Simulation summary

Compound	Symmetry	Case	Method	Remark	Result
potassium sodium arsenide KNa2As	Fm-3m	-	HSE06 hybrid DFT	-	calculated smallest direct gap 1.219 eV; harmonic mean of the directional hole effective masses 0.286 m_0; shear modulus (VRH average) 14.59 GPa; modulus of elasticity (Hill average) 36.42 GPa; c11 40.22 GPa; c12 15.96 GPa
calcium bismuth zirconium oxide CaBi2ZrO6	R-3	-	DFT (PBEsol)	-	calculated smallest direct gap 2.618 eV
Ca3PBr3	Pm-3m	-	DD-r2SCANH	-	calculated smallest direct gap 3.171 eV
AlGa3Sb2As2	P3m1	at 4 GPa	r2SCAN meta-GGA	doubtful: the gap is so narrow that the bands may be crossed or inverted	calculated smallest direct gap 0.098 eV
CaTi2O4-type magnesium aluminum oxide	-	+2.25% uniaxial deformation along [100]	HISS	-	calculated smallest direct gap 8.318 eV
CuAu-ordered Al0.5Ga0.5N	-	-	HSE06 hybrid DFT	-	calculated smallest direct gap 4.178 eV
plattnerite (lead(IV) oxide)	-	-	HISS	-	calculated smallest direct gap 1.617 eV
Na2LaScSeS3	Pm	biaxial ε∥ = -1%, (010) plane	r2SCAN50	-	calculated smallest direct gap 5.280 eV; total energy per atom referenced to zero strain 1.482 meV/atom; mean in-plane stress σ∥ (positive = tensile) -1.032 GPa
silver cadmium indium selenide AgCd2InSe4	I-42m	-	sX-LDA	-	calculated smallest direct gap 1.122 eV
PtTeCl2	P2_1/m	-	HSE06 hybrid DFT	-	calculated smallest direct gap 2.328 eV
MgCd3Te4	P3m1	+2% uniaxial strain along [1-100], other dimensions held	RS-DDH	-	calculated smallest direct gap 1.811 eV
Ga4C3	R-3m	-1.6% biaxial strain in the (0001) plane	DFT (PBEsol)	doubtful: the gap is so narrow that the bands may be crossed or inverted	calculated smallest direct gap 1.285 eV